Compound  Symmetry  System  Method  Remark  Result
TiNi3Pt  Cm  -  SevenNet-l3i5 (machine-learned potential)  -  volume 12.6 Å³ per atom
SnBiSe3  R-3, No. 148  -  BEEF-vdW  -  lowest optical phonon at the zone centre (negative if imaginary) 26.69 cm⁻¹
TaNbNi2Ga2  P-4m2, No. 115  -  LDA  -  energy of mixing from TaNiGa and NbNiGa in the F-43m structure -0.313 meV/atom
Mo4C3  I4/mmm, No. 139  -  rev-vdW-DF2  -  density of states within about 0.2 eV of the Fermi level 0.476 states/eV per atom
Ga2SnPbSe2  R3m, No. 160  -  r2SCAN+rVV10  doubtful: the cells may differ in a second way, such as a distortion that only some of them made, so their differences needn't come from the stated change  formation energy -0.29 eV per atom
Au2Bi2O2SSe  P4mm, No. 99  -  rVV10  -  formation energy -0.60 eV per atom
WZnAl2  I-4m2, No. 119  under biaxial strain of +2% in the (001) plane  r2SCAN  -  strain normal to the (001) plane -0.965 %
YAgAs  P63/mmc  -  r2SCAN  -  volume 21.0 Å³ per atom
W2IrCu  I4/mmm, No. 139  -  RPA@r2SCAN  -  formation energy 0.18 eV per atom
MgCd2Zn3O6  R3, No. 146  -  HISS  -  computed smallest direct gap 3.142 eV; hole mass (harmonic mean over directions) 0.924 m_e
NbPd2Cu  P4/mmm, No. 123  -  TPSS  doubtful: a missing or small moment may come from starting with too little spin, or none  largest spin moment on one atom 0.001 μB
GaSb3N3As  P3m1  -  HSE12s  doubtful: the cell is unstable against strain in DFT  elastic constant C11 45.80 GPa; elastic constant C12 11.22 GPa; elastic constant C13 8.83 GPa; elastic constant C33 11.82 GPa; elastic constant C44 -4.55 GPa
Zr5Nb3Pd2  Amm2, No. 38  -  PET-MAD-S 1.6 (machine-learned potential)  -  shear modulus (Hill average) 23.60 GPa; Young's modulus (Hill average) 65.76 GPa; highest zone-centre vibration of the computed cell 222.3 cm⁻¹; Poisson's ratio (Hill average) 0.393; longitudinal speed of sound in a polycrystal 4.111 km/s; transverse speed of sound in a polycrystal 1.724 km/s
CsGaPH  P3m1, No. 156  -  r2SCAN  -  density 4.223 g/cm³; mean distance to the nearest neighbour 2.115 Å; lattice constant a 3.999 Å; lattice constant c 6.661 Å; mean distance from the Cs site to its 3 nearest neighbours 2.795 Å
ZrMoN  P4/nmm, No. 129  -  PET-MAD-S 1.6 (machine-learned potential)  -  formation energy -1.31 eV per atom
SrMn2H6  P6/mmm  -  HSE06  -  formation energy -0.24 eV per atom